First-principles data

r2SCAN meta-GGA run on amorphous In-Zn oxide (In:Zn = 5:1), 12 O atoms (those within 4 Å of the defect) at an O vacancy (charge 0; the missing O was bonded to 3 In; nearest metals In at 1.6 Å, In at 1.7 Å, In at 2.0 Å and In at 3.8 Å) (remark: not checked against measurements; a learned potential made the glass) finished: site-averaged initial-state O 1s CLBE shift relative to the same sites without the defect = 0.01 eV